Computed values

Within derived from our DFT code (r²SCAN) and from the RPA on formation and cohesion (on PBE's orbitals), ScZrN2 (R-3m) is found to have a correction by the RPA to the formation energy of 0.13 eV per atom. Within derived from ABINIT (r²SCAN) and from the RPA on formation and cohesion (on PBE's orbitals), hexagonal Be5Ti (P6/mmm, no. 191) is found to have a correction by the RPA to the formation energy of 0.01 eV per atom. Within derived from our DFT code (r²SCAN) and from the RPA on formation and cohesion (on PBE's orbitals), rock-salt LaP (Fm-3m) is found to have a correction by the RPA to the formation energy of 0.14 eV per atom. Within derived from our DFT code (r²SCAN) and from the RPA on formation and cohesion (on PBE's orbitals), CaPdH2 (P4/mmm) is found to have a correction by the RPA to the formation energy of 0.10 eV per atom. Within derived from our DFT code (r²SCAN) and from the RPA on formation and cohesion (on PBE's orbitals), cubic CuCaH3 (Pm-3m, no. 221) is found to have a correction by the RPA to the formation energy of 0.10 eV per atom. cubic PdH (Fm-3m, no. 225) was studied in derived from ABINIT (r²SCAN) and from the RPA on formation and cohesion (on PBE's orbitals), where its correction by the RPA to the formation energy equals 0.04 eV per atom. ZrPtSn (F-43m) was studied in derived from our DFT code (r²SCAN) and from the RPA on formation and cohesion (on PBE's orbitals), where its correction by the RPA to the formation energy equals 0.03 eV per atom. Heusler PbPd2Sc was studied in derived from our DFT code (r²SCAN) and from the RPA on formation and cohesion (on PBE's orbitals), where its correction by the RPA to the formation energy equals -0.05 eV per atom.